Computed values

Formula  Symmetry  System  Method  Result
cubic Ag$_{3}$NbS$_{4}$  P$\bar{4}$3m  Zn$_\text{Ag}$ center, 1/12 substitution  r²SCAN+D3(BJ)-ATM  net spin moment of the cell 1 μB; largest spin moment on one atom 0.288 μB
monoclinic TiSn$_{2}$S$_{2}$Se$_{4}$  C2/m  atomically thin sheet, 2 layers thick  HSE06+D3  theoretical smallest direct gap 1.164 eV
hexagonal SrAgCu(11$\bar{2}$0) surface  P$\bar{6}$m2  8.9 Å thin film  PBEsol  theoretical band gap 0.00 eV
monoclinic PdSnSe$_{4}$  C2/m  atomically thin sheet, 2 layers thick  r2SCAN  ionization energy 5.85 eV